DFT results

At the DFT-PBEsol level, Mg substituting for Tl in TlSnBr3 (R3c) (1 in 6) (remark: doubtful) shows a total spin magnetic moment of the cell of 0.333 μ_B and a largest atomic spin magnetic moment of 0.034 μ_B.
At the DFT-r2SCAN level, Se substituting for Ge in orthorhombic CuGeO3 (Pmma) (25% Se) (remark: not the ground state) shows a total spin magnetic moment of the cell of 4 μ_B and a largest atomic spin magnetic moment of 0.720 μ_B.
At the DFT-PBEsol level, Au(Hg) (site 3 of 3) in Hg3Zn3SeTe5 (#6) (sublattice concentration 1/6) (remark: doubtful: the moment doesn't fit the electron count, so bands are partly filled on this k-mesh) shows a total spin magnetic moment of the cell of 0.505 μ_B and a largest atomic spin magnetic moment of 0.063 μ_B.
At the AM05 level, Vac(Cd)^{×} (site 1 of 2) in Cd3ZnS4 (#38) (32-atom simulation cell) (remark: doubtful) shows a total spin magnetic moment of the cell of 0.325 μ_B and a largest atomic spin magnetic moment of 0.045 μ_B.
At the BEEF-vdW level, Hg(Ga) (site 2 of 3) in In5Ga3Se5S3 (#156) (x_Hg = 16.7%) (remark: doubtful) shows a total spin magnetic moment of the cell of 0.111 μ_B and a largest atomic spin magnetic moment of 0.030 μ_B.
According to MS-PBEl, O(F) in Cs2NaTlF6 (#225) (x_O = 4.17%) has a total spin magnetic moment of the cell of 1 μ_B and a largest atomic spin magnetic moment of 0.768 μ_B.
According to AM05, Al(Sn) in RbSnBi (#186) (sublattice concentration 1/8) (remark: doubtful: the moment doesn't fit the electron count, so bands are partly filled on this k-mesh) has a total spin magnetic moment of the cell of 0.778 μ_B and a largest atomic spin magnetic moment of 0.344 μ_B.
At the BLYP level, Ni substituting for Cu (4-fold site) in Cu3InO6 (C2/m) (1 in 9) (remark: doubtful: the run may have ended in a false, metastable or unconverged electronic or spin state) shows a total spin magnetic moment of the cell of 0.033 μ_B and a largest atomic spin magnetic moment of 0.024 μ_B.
At the r²SCAN+D4 level, a neutral Zn vacancy (site 1 of 2) in MgCdZn2Te4 (Pm) (32-atom cell) (remark: doubtful: the moment doesn't fit the electron count, so bands are partly filled on this k-mesh) shows a total spin magnetic moment of the cell of 1 μ_B and a largest atomic spin magnetic moment of 0.126 μ_B.
According to r²SCAN0, Bi substituting for Cd in stannite Cu2CdGeSe4 (I-42m) (1 in 5) has a total spin magnetic moment of the cell of 1 μ_B and a largest atomic spin magnetic moment of 0.311 μ_B.
At the DFT-r2SCAN level, Cr(Al)^{×} in Ti4CrAlN2 (#187) (32-atom simulation cell) (remark: doubtful) shows a total spin magnetic moment of the cell of 13.45 μ_B.
According to MS-PBEl, Vac(As)^{×} (site 4 of 4) in Al3As2Sb (#6) (48-atom simulation cell) has a total spin magnetic moment of the cell of 0.997 μ_B and a largest atomic spin magnetic moment of 0.077 μ_B.
According to rVV10, Ge(Bi) (6-fold site) in Bi2Se2ClI (#156) (sublattice concentration 1/8) (remark: doubtful: the moment doesn't fit the electron count, so bands are partly filled on this k-mesh) has a total spin magnetic moment of the cell of 0.896 μ_B and a largest atomic spin magnetic moment of 0.142 μ_B.
At the DFT-r2SCAN level, Cr(Cu) in cuprous nitride (Cu3N) (#221) (x_Cr = 8.33%) shows a total spin magnetic moment of the cell of 4.952 μ_B.
At the DFT-r2SCAN level, N substituting for O (5-fold site) in Ba3SrTa2O9 (P63/m) (1 in 18) shows a total spin magnetic moment of the cell of 1 μ_B and a largest atomic spin magnetic moment of 0.712 μ_B.
According to SOGGA, Br(O) in iron sesquioxide (Fe2O3) (#167) (sublattice concentration 1/24) (remark: doubtful: the cells may be in different spin or electronic states, so their differences needn't come from the stated change) has a total spin magnetic moment of the cell of 47.87 μ_B.
According to DFT-PBEsol, S(I) (site 1 of 2) in CuFeBr2I2 (#1) (sublattice concentration 1/8) has a total spin magnetic moment of the cell of 1 μ_B and a largest atomic spin magnetic moment of 3.467 μ_B.
According to DFT-HSE06, Se(Ni) in nickel(II) aluminate (NiAl2O4) (#141) (sublattice concentration 1/4) has a total spin magnetic moment of the cell of 6 μ_B and a largest atomic spin magnetic moment of 1.771 μ_B.
According to DFT (LDA), Re(Ru) (next to 5 As and 1 P) in Ru2As3P (#6) (sublattice concentration 1/8) (remark: doubtful: the moment doesn't fit the electron count, so bands are partly filled on this k-mesh) has a total spin magnetic moment of the cell of 0.602 μ_B and a largest atomic spin magnetic moment of 0.302 μ_B.
According to vdW-DF-C09, Ta(V) (site 1 of 2) in HfV2MoO6 (#146) (sublattice concentration 1/8) (remark: doubtful) has a total spin magnetic moment of the cell of 8 μ_B and a largest atomic spin magnetic moment of 2.058 μ_B.
According to DFT-PBEsol, Bi(Se) (site 2 of 3) in HfPt2S3Se3 (#156) (sublattice concentration 1/12) (remark: doubtful) has a total spin magnetic moment of the cell of 0.051 μ_B and a largest atomic spin magnetic moment of 0.019 μ_B.
At the r²SCAN+rVV10 level, Ag(Cu) in H2CuSe2O6 (#14) (sublattice concentration 1/4) (remark: not the ground state; doubtful: the cells may be in different spin or electronic states, so their differences needn't come from the stated change) shows a total spin magnetic moment of the cell of 2 μ_B.
According to DFT-r2SCAN, Ge(Ga) in AuGaS2 (#9) (sublattice concentration 1/8) has a total spin magnetic moment of the cell of 1 μ_B and a largest atomic spin magnetic moment of 0.174 μ_B.
According to LDA+U, Ti(As)^{×} in BaTiAs2O8 (#12) (36-atom simulation cell) (remark: doubtful: the moment doesn't fit the electron count, so bands are partly filled on this k-mesh) has a total spin magnetic moment of the cell of 0.716 μ_B and a largest atomic spin magnetic moment of 0.098 μ_B.